Calculated properties

orthorhombic B2 Co1 W2 (Immm) by r2SCAN with spin–orbit coupling (remark: not checked against measurements) → electron-phonon coupling constant λ 0.341, transport electron-phonon coupling constant λ_tr (along a) 0.371, transport electron-phonon coupling constant λ_tr (along b) 0.391, transport electron-phonon coupling constant λ_tr (along c) 0.382, logarithmic average phonon energy ω_log 29.1 meV
a-GaZnO (Ga:Zn = 1:5), Zn atom (with a share of the trapped electrons; neighbours O at 2.02, 2.03 and 2.10 Å; nearest metal Ga at 2.52 Å; 1.68 Å from the defect) at an O vacancy (charge 0; the missing O was bonded to 1 Ga and 2 Zn; nearest metals Ga at 1.6 Å, Zn at 1.7 Å, Zn at 2.4 Å, Zn at 2.8 Å and Zn at 2.8 Å) by r²SCAN (remark: such values missed their lab check; a learned potential made the glass) → quadrupole coupling C_Q of ⁶⁷Zn 11.1 MHz, field-gradient asymmetry η 0.33